DFT results

HSE predicts that Li substituting for Ga complexed with the H interstitial (Li_Ga–Hᵢ) in gallium(III) nitride (q = +1, S = 1, approx. Cs point group) has a sum of Ga atomic spin populations of -0.04 electrons, a sum of H atomic spin populations of 0.01 electrons, a sum of Li atomic spin populations of 0.07 electrons and a sum of N atomic spin populations of 1.96 electrons.